In3P2As in Pmm2, -2% biaxial strain in the (001) plane; DFT (PBEsol) (remark: doubtful: the gap is so narrow that the bands may be inverted); mh* (harmonic average over directions) 0.053 m₀
Al3B5N8 in Cm, -1% uniaxial strain along [100]; GLLB-SC; mh* (harmonic average over directions) 0.736 m₀
Be10ZnCdO12 in P1, +3% biaxial strain in the (010) plane, other dimensions held; DFT (PBE) (remark: doubtful); mh* (harmonic average over directions) 1.617 m₀
KNa7B4O10 in P1; DFT (PBE) (remark: doubtful); mh* (harmonic average over directions) 5.660 m₀
TlGaS2 in P3m1; r2SCAN+D3(BJ); mh* (harmonic average over directions) 0.266 m₀
YSc2InN4 in I-4m2; WC; mh* (harmonic average over directions) 0.329 m₀
SrCaPbTiO6 in I-4, -2.25% biaxial strain in the (001) plane; DFT (PBEsol) (remark: doubtful); mh* (harmonic average over directions) 3.406 m₀
CaAl2ZrO6 in P4/mmm; DFT (PBEsol) (remark: doubtful); mh* (harmonic average over directions) 0.766 m₀
In2Ga3As5 in C2; r2SCAN meta-GGA; mh* (harmonic average over directions) 0.089 m₀
Pb4Zr2Sb2O13 in Imm2, -3.6% uniaxial strain along [100], other dimensions held; r2SCAN meta-GGA (remark: doubtful); mh* (harmonic average over directions) 0.935 m₀
YScGaN3 in Imm2; DFT (PBEsol); mh* (harmonic average over directions) 0.437 m₀
FeGa3 in P42/mnm, +1.2% biaxial strain in the (001) plane; DFT (PBEsol); mh* (harmonic average over directions) 0.924 m₀; strain energy 2.663 meV/atom; mean in-plane normal stress in the tension-positive convention 2.283 GPa
LiSbHf2O6 in I-42m, at 8 GPa; DFT (PBE); mh* (harmonic average over directions) 1.117 m₀
SnSi4Ge5 in I-4; r2SCAN meta-GGA; mh* (harmonic average over directions) 0.139 m₀
cristobalite-like BPO4, -1.6% biaxial strain in the (001) plane; DFT (PBEsol) (remark: doubtful); mh* (harmonic average over directions) 3.701 m₀
KLaSn2O6 in P4/mmm, +1.5% biaxial strain in the (001) plane, other dimensions held; DFT (PBE) (remark: doubtful); mh* (harmonic average over directions) 1.950 m₀; strain energy 5.706 meV/atom
Ge2N2O in Cmc21; LDA+SOC; mh* (harmonic average over directions) 1.476 m₀
Rb4Si2GeCS2 in Cm, +1.6% uniaxial strain along [100]; PBE+D3 (remark: doubtful); mh* (harmonic average over directions) 1.878 m₀
Sn3PtS8 in R-3m; DFT (PBE); mh* (harmonic average over directions) 1.579 m₀; GH 26.40 GPa; VRH Young's modulus 64.92 GPa; elastic stiffness constant C11 73.16 GPa; elastic stiffness constant C12 20.66 GPa
SiGe in Imm2, -0.5% biaxial strain in the (010) plane; DFT (PBEsol) (remark: doubtful: the gap is so narrow that the bands may be inverted); mh* (harmonic average over directions) 0.148 m₀
Ge2SeTe, isolated sheet, +0.5% biaxial strain in its plane; r2SCAN+rVV10; mh* (harmonic average over directions) 0.157 m₀; strain energy 0.303 meV/atom; mean in-plane 2D stress (positive = tensile) 0.591 N/m
GeO in Cmc21; rev-vdW-DF2; mh* (harmonic average over directions) 1.160 m₀
MgZnSn2O6 in R3; r2SCAN meta-GGA; mh* (harmonic average over directions) 2.133 m₀
HfSi3O8 in P3, on the lattice of GeSi3O8; DFT (PBEsol); mh* (harmonic average over directions) 2.173 m₀